F on O's site next to a vacancy of O in monoclinic HfO2 in P21/c (charge -2, spin 1/2, on the O site with 4 Hf at a mean 2.20 Å and the O site with 3 Hf at a mean 2.08 Å, about C1 symmetry, nucleus: Hf with 6 O at 2.06 to 2.27 Å, 3.3 Å from the atom with the most spin) was studied in DD-PBE0 on HSE06 geometries, where its net spin on the atom (in its Voronoi cell) equals 0.080 electrons.
Within RPBE//r2SCAN+rVV10, gaseous GaH3 (remark: only r2SCAN+rVV10 has a lab check's verdict) is found to have a dimerisation energy (per dimer, negative if bound) of -0.95 eV.